Calculated properties

* silicon carbide [P6<sub>3</sub>mc, no. 186], Li occupying an interstitial site at a (5,3)-type triple Shockley fault lying in the (0001) plane, 4H stacking, Zhdanov indices ordered towards the Si face, total charge +1 e: r2SCAN (VASP) Bader charge of Li at the lowest-energy site near the middle of the fault 0.8 e, nearest-neighbour Li-C distance at the most stable site near the middle of the fault 1.887 Å
* an O vacancy with added F near the interface of amorphous Hf0.5Zr0.5O2 on amorphous SiO2, 0.3 Å into the amorphous Hf0.5Zr0.5O2 from interface 1: HSE06 (remark: one site in one model; a lower structure may be missing; not checked against measurements) E<sub>reaction</sub> (passivation, F<sub>2</sub> reservoir) at E<sub>F</sub> = E<sub>midgap</sub> of amorphous Hf<sub>0.5</sub>Zr<sub>0.5</sub>O<sub>2</sub>, negative for exothermic -4.68 eV, passivation energy relative to HF less 1/2 H<sub>2</sub>, E<sub>F</sub> at midgap of amorphous Hf<sub>0.5</sub>Zr<sub>0.5</sub>O<sub>2</sub> (negative if exothermic) -1.77 eV
* initially clean Au(100) after adsorption of 8.9 Cl atoms per nm², removal of one surface atom as AuCl3(g), surface unit cell of 1.34 nm²: rev-vdW-DF2//r2SCAN+rVV10 (remark: not checked against measurements; a rebuilt layer, which a real surface needn't reach; an upper bound) removal energy at the easiest site found, with any ligands taken from the surface 1.78 eV
* hydroxylated monoclinic HfO<sub>2</sub>(-111) surface with terminal and bridging OH densities of 2.3 and 2.3 nm⁻², respectively, reaction O-H* + Sb(OEt)3 → O-Sb(OEt)2* + EtOH (first ligand exchange), surface cell area 1.31 nm²: ωB97M-V//r2SCAN+rVV10 (remark: r2SCAN+rVV10 missed its lab check on barriers; other bonds change too; the path ends above the lowest product, and the step's own rise may be far lower; the saddle may be that of another motion) effective energy barrier including the desorption step (largest climb from any state to any later state) 1.30 eV
* copper dialuminide [I4/mcm, no. 140], tungsten atoms randomly occupying aluminum lattice sites, defect-to-lattice-site ratio 2.9:100, corresponding to 4% of the aluminum positions: LDA on PBEsol geometries DOS at E<sub>F</sub> 0.36 states/(eV atom)
* α-cristobalite SiO2(101) with 4.9 single silanols per nm², band of the O-C stretch of CH3 bonded to O (mixed with the Hf-O stretch of O bonded to C and Hf; the higher in wavenumber of 2 such; one mode per cell) at the reacting site after the step O-Hf(OMe)3* + H2S → O-Hf(OMe)2(SH)* + MeOH (earlier: Hf(OMe)4 monomer binds at O-H and loses OMe as MeOH), 1.6 nm² cell: rev-vdW-DF2 (remark: not checked against measurements; the product may have lower forms) per-cell infrared absorption intensity for light polarized normal to the surface 70 km/mol
* amorphous gallium zinc oxide with an atomic Ga:Zn ratio of 2:1, O atom (bonded to 3 Ga; 3.64 Å from the defect) at interstitial H (charge +1; as a hydroxyl; nearest metals Ga at 2.3 Å, Zn at 2.5 Å, Zn at 2.5 Å, Ga at 2.9 Å and Ga at 3.1 Å): LAK on r2SCAN geometries (remark: such values missed their lab check; a learned potential made the glass) NQCC C_Q for ¹⁷O -4.00 MHz
* SiH<sub>2</sub>Cl<sub>2</sub> on bare beta-Si<sub>3</sub>N<sub>4</sub>(10-10), 0.76 intact molecules per nm²: RPBE-D3//r2SCAN+rVV10 (remark: not checked against measurements; at best metastable, as a reacted form is lower in r2SCAN+rVV10) adsorbate binding energy E<sub>b</sub> (more negative = stronger binding) -0.95 eV
* Al2SbAs [P-4m2], C on Al's site, an ordered alloy: HSE06 distance between C and its nearest neighbor As in the +1 charge state 2.13 Å, C off-site displacement, q = +1 0.03 Å, distance between C and its nearest neighbor As in the 0 charge state 2.19 Å, C off-site displacement, q = 0 0.03 Å, distance between C and its nearest neighbor As in the -1 charge state 2.28 Å, C off-site displacement, q = -1 0.02 Å
* pristine (110) surface of rutile SnO<sub>2</sub>, ordered monolayer of the thiol C7H8S (R-SH → RS* + H*, R = benzyl, H* on a surface anion): rev-vdW-DF2 (remark: this kind of calculation missed its lab check; sensitive to the slab's thickness) packing density with the lowest energy per molecule among 2.33, 3.11 and 4.66 2.33 molecules/nm²
* a-Sn-Zn-O (Sn:Zn = 1:1) containing an H_i defect, 155-atom cell, configuration 4, Fermi energy at the conduction band edge, ½H<sub>2</sub> reference: HISS (remark: a learned potential made the glass; not checked against measurements) formation energy at the most stable site in charge state +1 -1.03 eV, formation energy at the most stable site in charge state -1 (hydride only at charge -1) 0.57 eV, most-stable-site formation energy (charge -1, OH plus two adjacent trapped electrons) -0.95 eV
* initially clean Ir(100) after adsorption of 3.4 Br atoms per nm², removal of one surface atom as IrBr3(g), surface unit cell of 1.18 nm²: RPBE//r2SCAN+rVV10 (remark: not checked against measurements; an upper bound) removal energy at the easiest site found, with any ligands taken from the surface 5.76 eV
* a-HfO<sub>2</sub>-coated a-SiO<sub>2</sub>, Hf atom (bonded to 6 O at 1.98 to 2.13 Å; 3.5 Å from the defect's centre; 3.4 Å into the amorphous HfO2 from the interface) at interstitial H (charge +1; 5.8 Å into the amorphous HfO2 from the interface) in a stack: PBEsol ΔSCF on HSE06 geometries (remark: atoms' shifts narrowly missed their lab check; one small model of the interface; the frozen core made Hf's shifts 21% too large in test molecules) Hf 4f CLS vs. mean BE inside defect-free a-HfO<sub>2</sub> 0.00 eV, initial-state term of the Hf 4f XPS chemical shift, measured from the mean peak position within the amorphous HfO<sub>2</sub> layer of the model without the defect -0.08 eV, final-state relaxation component of the hafnium 4f photoemission shift from the average line inside the amorphous HfO<sub>2</sub> before the defect is introduced 0.08 eV
* clean InAs(001)(2×4)-β2, reaction H2(g) → H* + H* (dissociative adsorption) at the two atoms of one dimer (bare As and bare As), one of the top dimers, in-plane cell area 2.96 nm²: r2SCAN+rVV10 distance between H and As at the transition state, the shorter of two bonds the reaction forms 1.65 Å, distance between H and As at the transition state, the longer of two bonds the reaction forms 1.73 Å, transition-state interatomic distance of the H–H bond broken in the reaction 1.26 Å, lower bound on the imaginary mode frequency at the first-order saddle point 1368 1/cm
* carbon [Fd-3m, no. 227], Si<sub>C</sub>–H<sub>i</sub> center, M<sub>tot</sub> = 1 μ_B at q = 0, M<sub>tot</sub> = 0 μ_B at q = -1, metastable state at q = -1: HSE06 (remark: the pair isn't bound at some charges) configuration coordinate displacement ΔQ for the 0/-1 transition 0.36 amu^½ Å, largest shift in atomic position between the relaxed 0 and -1 charge states 0.04 Å
* GeS<sub>2</sub> glass, one Kr atom, transition state at a single cell's bottleneck: centre to nearest atom of the empty glass 1.85 Å, shortest guest–glass separation Kr···S 3.29 Å: r2SCAN+rVV10 (remark: a learned potential made the glass) net charge on the Kr atom by Bader partitioning -0.01 e, displacement of the most displaced atom of the amorphous host 1.76 Å, host strain energy 0.67 eV
* Ge–Si bond cleavage in GeH<sub>3</sub>-SiH<sub>3</sub> (a cluster model of SiGe) by NH<sub>2</sub>O⁻ in aqueous solution, 1 M etchant, +3 explicit H2O, direct reaction, no adduct formed: ωB97M-V/SMD//B3LYP-D4 (remark: this method missed its lab check; no saddle was found, so a constrained structure stands in for it) Gibbs free energy of the first transition state (Ge-O bond formation and Ge-Si bond cleavage) relative to the separated reactants at 25 °C 101.4 kJ mol⁻¹
* gas-phase oxidative addition Ru(Me-amd)2(CO) + CH3OH → RuH(Me-amd)2(CH3O)(CO), Me-amd: N,N'-dimethylacetamidinate: ωB97X-D3(BJ) Hirshfeld stockholder charge of the first reactant's ruthenium atom 0.47 e, length of the reacting O–H bond in the second reactant 0.96 Å, Mayer bond order of the reacting O-H bond in the second reactant 0.98, q<sub>Hirshfeld</sub>(O) in reactant 2 -0.26 e
* α-alumina, N<sub>O</sub>–Zn<sub>Al</sub> center, charge -1, spin 1/2, about C1 symmetry, nucleus: O with 3 Al at 1.81 to 1.91 Å and 1 Zn at 2.19 Å, 2.67 Å from the atom with the most spin: HSE06 site-projected net spin of p character (PAW sphere) 0.018 electrons
* aqueous reaction Si(NH<sub>2</sub>)<sub>2</sub>(OH)-NHSiH<sub>3</sub> + F⁻ (Si–N cleavage, SiN_x cluster model), plus 2 explicit H2O, etchant conc. 1 M, proceeding associatively: ωB97M-V/SMD//B3LYP-D4 (remark: this method missed its lab check; in ωB97M-V/SMD it lies below a neighboring minimum, so is no barrier from that side) G(TS3, Si-N breaking + H transfer) − G(separated reactants) at 25 °C 60.1 kJ mol⁻¹
* H-passivated Ge(100)-(2×1), each dimer atom bonded to one H, reaction Ge-H* + Si2Cl6 → Ge-Cl* + SiH(SiCl3)Cl2 (ligand's swap with surface hydrogen; SiCl3 = trichlorosilyl), surface cell area 1.28 nm²: HSE06-D3(BJ)//r2SCAN+rVV10 (remark: not checked against measurements) activation energy from the adsorbed state 1.34 eV, transition-state energy relative to the separated reactants 0.60 eV, energy barrier of the reverse surface reaction, from adsorbed products 1.20 eV, effective energy barrier including the desorption step (largest climb from any state to any later state) 1.34 eV
* 4H-SiC (P63mc) with Be on 6.25% of the Si sites (3.0×10²¹ cm⁻³), periodic array of neutral dopants, site beside 4 C (hexagonal), at the undoped r2SCAN lattice, site symmetry 3m, no spin-orbit coupling: LAK on r2SCAN geometries (remark: not checked against measurements) calculated undoped host band gap 3.008 eV
* ZnInGaO4 [R3m], Co on In's site, ordered model, neutral, 1e20 defects/cm³, 300 K, relaxation-time approximation: r2SCAN + T-matrix and Boltzmann transport (remark: this method missed its lab check; the real, disordered material conducts heat much less well) phonon mean-free-path threshold below which 50% of heat conduction occurs 180 nm
* Zr at the coincidence boundary between Mo (110) and TiN (001), site of lowest segregation energy, one solute atom per 0.84 nm², near-coincidence match of 12:10 surface cells, in-plane rotation 26.2°, misfit accommodated by straining TiN -1.9% and -4.1%: r2SCAN (remark: an idealized interface, with no sites tried inside the TiN) shortest Zr-N distance from the solute 2.27 Å, shortest Zr-Mo distance from the solute 2.63 Å, shortest Zr-Ti distance from the solute 2.90 Å, net atomic charge of the Zr solute (Bader) 1.27 e, zirconium solute atomic volume from Voronoi analysis 18.0 Å³
* isolated Ir adatom on monolayer WS<sub>2</sub> under 3% biaxial tensile strain: transition-state theory on rev-vdW-DF2 with r2SCAN+rVV10's prefactor (remark: the same calculation in r2SCAN+rVV10 missed its lab check on barriers) single-path hopping rate in the most favorable direction at 25 °C 2.7e-08 s⁻¹, single-path hopping rate in the most favorable direction at 100 °C 0.00036 s⁻¹, single-path hopping rate in the most favorable direction at 250 °C 19 s⁻¹, single-path hopping rate in the most favorable direction at 400 °C 7500 s⁻¹
* 3C-gallium phosphide, O<sub>P</sub>–Si<sub>Ga</sub> center, charge +1, spin 1/2, about Cs symmetry, nucleus: P with 4 Ga at 2.33 to 2.37 Å, 2.33 Å from the atom with the most spin, mean of 2 alike: DD-PBE0 on HSE06 geometries (remark: this charge is never the stable one) ∫(ρ↑ − ρ↓) dV over the atom's Voronoi cell 0.039 electrons
* ordered Hf<sub>0.5</sub>Zr<sub>0.5</sub>O<sub>2</sub> [Pc, no. 7], Mg<sub>Hf</sub>–H<sub>i</sub> center, M<sub>tot</sub> = 1 μ_B at q = 0, M<sub>tot</sub> = 0 μ_B at q = -1, metastable state at q = 0: r2SCAN (remark: one charge is never the lowest (negative U); from an extrapolated curve; such barriers missed their lab check, and real ones can be far lower) Marcus barrier for electron capture in charge state 0 2.01 eV
* wurtzite indium nitride [P6<sub>3</sub>mc, no. 186], Bi<sub>In</sub>, chemical potentials referenced to the elemental phases: rev-vdW-DF2 with HSE06 band edges (remark: an unsure finite-size correction; not checked against measurements) midgap formation energy 0.54 eV, defect charge state q (E<sub>F</sub> at midgap) 2 e
* GaN(10-10), clean except for one Sc in the nearest like top site not bonded to the site, reaction CH3* + H* → CH4(g) (recombinative desorption) at two bonded surface atoms (Ga-CH3 and N-H), surface cell area 1.32 nm²: rev-vdW-DF2//r2SCAN+rVV10 (remark: r2SCAN+rVV10 missed its lab check on barriers) reaction barrier 2.37 eV, energy barrier of the reverse surface reaction, from adsorbed products 1.29 eV
* amorphous 5:1:6 indium-gallium-zinc oxide, Zn atom (bonded to 4 O; 3.74 Å from the defect) (the lower in coupling of 2 such) at interstitial H (charge -1; as a hydroxyl; nearest metals Zn at 2.5 Å, Zn at 2.6 Å, Ga at 2.7 Å, In at 2.7 Å and In at 2.8 Å): r2SCAN (remark: such values missed their lab check; a learned potential made the glass; it may ionize in a larger cell; metals trap two of the electrons, and in HSE06 such forms are almost never as stable as charge +1; includes a lasting rearrangement of the glass; the sign means little, as η is near 1) electric quadrupole interaction constant C_Q(⁶⁷Zn) 24.6 MHz, asymmetry parameter η of the electric field gradient tensor 0.92
* near-interfacial O_i defect in an a-Al<sub>2</sub>O<sub>3</sub>/a-In<sub>3</sub>GaZn<sub>2</sub>O<sub>8</sub> stack, 2.7 Å into the amorphous In3GaZn2O8 from interface 1, bonded to 1 In + 1 O + 1 Zn at charge +1, bonded to 2 Ga + 1 In at charge -2, Fermi level at the VBM of amorphous In3GaZn2O8, against O2 molecules: HSE06 (remark: one site in one model; not checked against measurements) E<sub>form</sub>(q = -1) 3.29 eV
* the aqueous oxidation of the Si-Si bond of SiH3-SiH3 (a cluster model of silicon) by Br2, 3 further explicit waters, etchant at 1 mol/L, one-step oxidation: LC-ωPBE-D3(BJ)/SMD//B3LYP-D4 (remark: this method missed its lab check) ΔG<sub>RC</sub> relative to isolated reactants (T = 25 °C) 31.4 kJ mol⁻¹, Gibbs energy of the transition state relative to the separated reactants (Si-O forms, Si-Br forms, Si-Si breaks and Br-Br breaks, 25 °C) 101.6 kJ/mol, ΔG<sub>PC</sub> relative to isolated reactants (T = 25 °C) -283.7 kJ mol⁻¹